Simulation summary

We ran r²SCAN on LuLiSe2 [R-3m] and found that its shear modulus is 30 GPa and its Young's modulus is 74 GPa.

When La2SmSi2 [P4/mbm] is calculated with r2SCAN+rVV10, the shear modulus is 42 GPa and the Young's modulus is 105 GPa.

When Mn7SiO12 [I41/acd] is calculated with r2SCAN+U, the shear modulus is 66 GPa and the Young's modulus is 178 GPa.

When LiRuF6 [R-3] is calculated with r²SCAN, the shear modulus is 19 GPa and the Young's modulus is 43 GPa.